First-principles data

- cubic lanthanum phosphide (100) with a hexagonal AuSn(101̄0) overlayer: r2SCAN+rVV10 (remark: this method failed a lab check: work of separation) work of separation (WoS) 1.14 J/m²
- cubic ScPdSb(100) with an orthorhombic platinum digermanide (101) overlayer: r2SCAN+rVV10 (remark: this method failed a lab check: work of separation) work of separation (WoS) 2.07 J/m²